{"compound": "Ag3PTe4", "space_group": "I-42m", "method": "PET-OMat-S (machine-learned potential)", "remark": "without LO-TO splitting", "highest-frequency Γ mode without LO–TO splitting [cm^-1]": 275}